{"formula": "orthorhombic silver fluoroborate (AgBF4)", "sg": "Pnma, #62", "case": "(001) surface, F termination above F and Ag, from the bulk band edges", "xc": "r²SCAN", "EA [eV]": 4.07}
{"formula": "monoclinic CrBa5N5 (11-1) surface", "sg": "C2/m, #12", "case": "N termination above 2 Ba, from the bulk band edges", "xc": "HSE06", "EA [eV]": 2.17}
{"formula": "monoclinic Ba3Sb4O (001) surface", "sg": "P21/c, #14", "case": "Ba termination above Ba and Sb, from the bulk band edges", "xc": "HSE06", "EA [eV]": 1.95}
{"formula": "monoclinic MoEuO4F (100) surface", "sg": "P21/c, #14", "case": "O termination above half a plane of O, Mo, O and O, from the bulk band edges", "xc": "r²SCAN", "EA [eV]": 8.28}
{"formula": "La2Zn2O5", "sg": "Pnma", "case": "(010) surface, ending in half a plane of O over Zn, from the bulk band edges", "xc": "r²SCAN", "EA [eV]": 2.18}
{"formula": "Li5La5Si4N12", "sg": "P-4b2", "case": "(101) surface, ending in LaN2 (out of LiLaSiN2) over LiN, from the bulk band edges", "xc": "HSE06", "EA [eV]": 0.55}
{"formula": "monoclinic strontium chromate(VI) (SrCrO4)", "sg": "P21/c, #14", "case": "(010) surface, half a plane of O termination above O, SrCrO, O, O, SrCrO, O, 2 O and O, from the bulk band edges", "xc": "HSE06", "EA [eV]": 4.04}
{"formula": "orthorhombic IrCuSiS4 (011) surface", "sg": "Imma, #74", "case": "half a plane of Ir termination above Cu, from the bulk band edges", "xc": "HSE06", "EA [eV]": 3.18}